## B2BaBiO7Sb in R3
hybrid DFT (HSE06) results
remark: doubtful: the cell and its end members may not have kept one structure
energy of mixing from BaSb2B2O7 and BaBi2B2O7 in the R32 structure: 0.355 meV/atom